{"compound": "Zn₈Ag₃Ca₃", "space_group": "Immm, #71", "method": "r²SCAN", "formation energy [eV/atom]": -0.26}
{"compound": "Ni₂S", "space_group": "C2/c, #15", "method": "r²SCAN", "formation energy [eV/atom]": -0.26}